Computed values

[r2SCAN] Zn3Ga2Al2 (P-1): unscreened Drude plasma energy = 7.96 eV, minimum unscreened ħω_p over polarizations = 6.50 eV, energy of the lowest-lying plasmon = 13.72 eV, localised surface plasmon Q factor (−ε_1/ε_2) for 633 nm light = 0.96, solar absorptance α_s (opaque) = 19 %, luminous transmittance T_lum for a 10 nm thin film = 11 %
[r2SCAN] Mg5Zn4 (C2/m): unscreened Drude plasma energy = 6.71 eV, minimum unscreened ħω_p over polarizations = 5.66 eV, energy of the lowest-lying plasmon = 11.43 eV, localised surface plasmon Q factor (−ε_1/ε_2) for 633 nm light = 1.0, solar absorptance α_s (opaque) = 18 %, luminous transmittance T_lum for a 10 nm thin film = 16 %
[r2SCAN] CaCu2Sn (P63/mmc): unscreened Drude plasma energy = 5.22 eV, minimum unscreened ħω_p over polarizations = 3.19 eV, energy of the lowest-lying plasmon = 12.21 eV, localised surface plasmon Q factor (−ε_1/ε_2) for 633 nm light = 0.44, solar absorptance α_s (opaque) = 42 %, luminous transmittance T_lum for a 10 nm thin film = 41 %
[r2SCAN] Pd3AuSn2 (Pmc21): unscreened Drude plasma energy = 5.44 eV, minimum unscreened ħω_p over polarizations = 4.78 eV, energy of the lowest-lying plasmon = 11.66 eV, localised surface plasmon Q factor (−ε_1/ε_2) for 633 nm light = 0.47, solar absorptance α_s (opaque) = 36 %, luminous transmittance T_lum for a 10 nm thin film = 33 %
[r2SCAN] Cu5Au (P4/mmm): unscreened Drude plasma energy = 8.21 eV, minimum unscreened ħω_p over polarizations = 8.14 eV, localised surface plasmon Q factor (−ε_1/ε_2) for 633 nm light = 1.1, solar absorptance α_s (opaque) = 21 %, luminous transmittance T_lum for a 10 nm thin film = 37 %, bandwidth of hyperbolic dispersion = 0.00 eV
[r2SCAN] Ba2ZnGa2 (Immm): unscreened Drude plasma energy = 2.99 eV, minimum unscreened ħω_p over polarizations = 1.03 eV, energy of the lowest-lying plasmon = 9.34 eV, solar absorptance α_s (opaque) = 52 %, luminous transmittance T_lum for a 10 nm thin film = 34 %, bandwidth of hyperbolic dispersion = 0.35 eV
[r2SCAN] Dy7Co4InGe12 (P4/m): unscreened Drude plasma energy = 2.44 eV, minimum unscreened ħω_p over polarizations = 1.64 eV, energy of the lowest-lying plasmon = 16.34 eV, solar absorptance α_s (opaque) = 47 %, luminous transmittance T_lum for a 10 nm thin film = 21 %, bandwidth of hyperbolic dispersion = 0.00 eV
[r2SCAN] Eu (Cmme): unscreened Drude plasma energy = 1.61 eV, minimum unscreened ħω_p over polarizations = 0.95 eV, energy of the lowest-lying plasmon = 8.85 eV, localised surface plasmon Q factor (−ε_1/ε_2) for 633 nm light = 0.39, solar absorptance α_s (opaque) = 45 %, luminous transmittance T_lum for a 10 nm thin film = 38 %